First-principles data

crystal & functional & remark & result & experimental value \\
\hline
Pm-3m PbTiO3(110) on P42/mnm SnO2(100) & r²SCAN+rVV10 with HSE06 band edges & - & valence offset (film less substrate) 1.45 eV; conduction offset (film less substrate) 1.30 eV & - \\
BaTe(100) (Fm-3m)/CdTe(110) (F-43m) heterostructure & r²SCAN+rVV10 with HSE06 band edges & - & valence offset (film less substrate) -0.233 eV; conduction offset (film less substrate) 0.520 eV & - \\
P4/nmm SnO(001) on I41/amd TiO2(112) & r²SCAN+rVV10 with HSE06 band edges & - & valence offset (film less substrate) 3.32 eV; conduction offset (film less substrate) -0.0303 eV & - \\
Fm-3m SnTe(100) on F-43m InP(110) & r²SCAN+rVV10 with HSE06 band edges & - & valence offset (film less substrate) 1.28 eV; conduction offset (film less substrate) 0.157 eV & - \\
Lu$_{2}$Ti$_{2}$O$_{7}$(110) (Fd-3m)/Cs$_{2}$SnCl$_{6}$(110) (Fm-3m) heterostructure & r²SCAN+rVV10 with HSE06 band edges & - & valence offset (film less substrate) 1.18 eV; conduction offset (film less substrate) 1.54 eV & - \\
SiO$_{2}$(100) (P4$_{1}$2$_{1}$2)/Li$_{3}$NbO$_{4}$(110) (I-43m) heterostructure & r²SCAN+rVV10 with HSE06 band edges & - & valence offset (film less substrate) -1.08 eV; conduction offset (film less substrate) 0.991 eV & - \\
InNbO$_{4}$(010) (P2/c)/BaWO$_{4}$(101) (I4$_{1}$/a) heterostructure & r²SCAN+rVV10 with HSE06 band edges & - & valence offset (film less substrate) 0.147 eV; conduction offset (film less substrate) -1.20 eV & - \\
P-3m1 Pr2O2S(0001) on Fm-3m KI(100) & r²SCAN+rVV10 with HSE06 band edges & 4f levels left out & valence offset (film less substrate) 0.623 eV; conduction offset (film less substrate) -0.212 eV & - \\
Fd-3m C(100) on Pbca HfO2(001) & r²SCAN+rVV10 with HSE06 band edges & - & valence offset (film less substrate) 3.60 eV; conduction offset (film less substrate) 2.90 eV & C on HfO2: Schottky barrier for electrons = 2.05 eV (graphene contact); the interface of C with HfO2: valence band offset = 2.6 eV (C's edge is the higher, 120 C ALD film on H-terminated diamond) \\
Ba$_{3}$In$_{2}$O$_{6}$(001) (I4/mmm)/CdTe(100) (F-43m) heterostructure & r²SCAN+rVV10 with HSE06 band edges & - & valence offset (film less substrate) -1.47 eV; conduction offset (film less substrate) -0.643 eV & - \\
CaZrO$_{3}$(010) (Pnma)/ZrO$_{2}$(001) (P4$_{2}$/nmc) heterostructure & r²SCAN+rVV10 with HSE06 band edges & - & valence offset (film less substrate) 0.171 eV; conduction offset (film less substrate) 0.112 eV & - \\
SrNb$_{2}$O$_{6}$(101) (P2$_{1}$/c)/MoSe$_{2}$(0001) (P6$_{3}$/mmc) heterostructure & r²SCAN+rVV10 with HSE06 band edges & - & valence offset (film less substrate) -2.72 eV; conduction offset (film less substrate) 0.385 eV & - \\
Ca$_{2}$Si(100) (Pnma)/BaSnO$_{3}$(100) (Pm-3m) heterostructure & r²SCAN+rVV10 with HSE06 band edges & - & valence offset (film less substrate) 3.57 eV; conduction offset (film less substrate) 1.66 eV & - \\
RbLuO$_{2}$(0001) (R-3m)/Cu$_{2}$O(111) (Pn-3m) heterostructure & r²SCAN+rVV10 with HSE06 band edges & - & valence offset (film less substrate) 0.642 eV; conduction offset (film less substrate) 3.86 eV & - \\
ScAl$_{3}$C$_{3}$(0001) (P6$_{3}$/mmc)/GaN(11-20) (P6$_{3}$mc) heterostructure & r²SCAN+rVV10 with HSE06 band edges & - & valence offset (film less substrate) 2.45 eV; conduction offset (film less substrate) -0.0165 eV & - \\
ZrO$_{2}$(110) (Fm-3m)/Zn$_{2}$SnO$_{4}$(100) (Imma) [spinel (110)] heterostructure, coincidence cell 2 & r²SCAN+rVV10 with HSE06 band edges & - & valence offset (film less substrate) -1.02 eV; conduction offset (film less substrate) 1.16 eV & - \\
GaN(11-20) (P6$_{3}$mc)/GaP(100) (F-43m) heterostructure & r²SCAN+rVV10 with HSE06 band edges & - & valence offset (film less substrate) -0.881 eV; conduction offset (film less substrate) 0.106 eV & - \\
Fm-3m AgBr(110) on P-1 Te3SeO8(001), fit 2 & r²SCAN+rVV10 with HSE06 band edges & - & valence offset (film less substrate) 1.35 eV; conduction offset (film less substrate) -0.624 eV & - \\
SnSb$_{2}$Te$_{4}$(0001) (R-3m)/CuAlTe$_{2}$(110) (I-42d) heterostructure & r²SCAN+rVV10 with HSE06 band edges & - & valence offset (film less substrate) 0.0740 eV; conduction offset (film less substrate) -1.82 eV & - \\
Pb$_{2}$ZrTiO$_{6}$(110) (I4mm) [perovskite (100)]/CdS(100) (F-43m) heterostructure & r²SCAN+rVV10 with HSE06 band edges & - & valence offset (film less substrate) 0.0973 eV & - \\
SrCN$_{2}$(01-12) (R-3m)/CdZnTe$_{2}$(100) (P-4m2) [zincblende (110)] heterostructure & r²SCAN+rVV10 with HSE06 band edges & - & valence offset (film less substrate) -1.48 eV; conduction offset (film less substrate) 1.40 eV & - \\
Bi$_{4}$Ge$_{3}$O$_{12}$(110) (I-43d)/CaF$_{2}$(110) (Fm-3m) heterostructure & r²SCAN+rVV10 with HSE06 band edges & - & valence offset (film less substrate) 2.88 eV; conduction offset (film less substrate) -2.03 eV & - \\
RbNdO$_{2}$(0001) (R-3m)/ZnO(0001)A (P6$_{3}$mc) heterostructure, coincidence cell 2 & r²SCAN+rVV10 with HSE06 band edges & 4f levels left out & valence offset (film less substrate) 1.71 eV; conduction offset (film less substrate) 3.98 eV & - \\
BaMoO$_{4}$(001) (I4$_{1}$/a)/WSe$_{2}$(0001) (P6$_{3}$/mmc) heterostructure & r²SCAN+rVV10 with HSE06 band edges & - & valence offset (film less substrate) -2.93 eV; conduction offset (film less substrate) 1.18 eV & - \\